{"compound": "ordered CsCl0.5Br0.5", "space_group": "P4/mmm", "system": "-3% biaxial strain in the (001) plane", "method": "DFT-PBEsol", "remark": "without LO-TO splitting", "highest zone-center phonon frequency [cm-1]": 107}
{"compound": "HfWC2", "space_group": "R-3m", "method": "DFT-PBE", "density of states within about 0.2 eV of the Fermi level [states/eV per atom]": 0.280, "mean Fermi velocity [10⁵ m/s]": 6.108}
{"compound": "W5Mo2N7", "space_group": "P-6m2", "system": "at 4 GPa", "method": "DFT-PBEsol", "density of states within about 0.4 eV of the Fermi level [states/eV per atom]": 0.513}
{"compound": "RuNbO4", "space_group": "I-4m2", "method": "DFT-PBEsol", "remark": "doubtful", "spin polarisation near the Fermi level [%]": -24.12, "largest spin moment on one atom [μB]": 0.278}